First-principles data

Task: estimate the r²SCAN result for Ti substituting for Ni at the coincidence interface of NiAl(110) with Ru(0001) (substituting for Ni 1.3 Å from the interface plane, one solute atom per 0.93 nm², matched at 8:15 surface cells, rotated by 30°, Ru strained by -0.2% and -2.2%) (remark: not checked against measurements; an idealized interface, with no sites tried inside the Ru).
Answer: ΔE_seg from a substitutional site in bulk NiAl (negative = attractive) -1.96 eV

Q: What does r²SCAN give for substitutional S on the Ni sublattice at the NiAl(110)/N-terminated wurtzite AlN(0001̄) coincidence interface (solute on the most open Ni site, one per 0.93 nm², 8:11 cell match, 12.4° rotation, AlN strain 3.7% and -2.7%) (remark: not checked against measurements; an idealized interface, with no sites tried inside the AlN)?
A: The ΔE_seg from a substitutional site in bulk NiAl (negative = attractive) is -1.78 eV.